{"compound": "m-HfO2", "system": "C_O, O_3c site, defect charge +4, C relaxed to an interstitial-like position next to the vacated site", "method": "hybrid DFT (HSE06)", "on-site force constant of C (softest direction) [eV/Å²]": 6.9, "on-site force constant of C (intermediate direction) [eV/Å²]": 45.0, "on-site force constant of C (stiffest direction) [eV/Å²]": 51.7}
{"compound": "aqueous cleavage of the Si-N bond of Si(NHSiH3)2F-NHSiH3 (a cluster model of silicon nitride) by water (helped by NH4⁺)", "system": "with 3 extra explicit water molecules and 1 M etchant, via an associative route", "method": "r²SCAN-D4/SMD//B3LYP-D4", "remark": "this method missed its lab check", "Gibbs energy of the fifth intermediate relative to the separated reactants (adduct, 25 °C) [kJ/mol]": 13.4, "Gibbs energy of the fourth transition state relative to the separated reactants (Si-N breaks, 25 °C) [kJ/mol]": 17.2, "Gibbs energy of the product complex relative to the separated reactants (25 °C) [kJ/mol]": -22.0}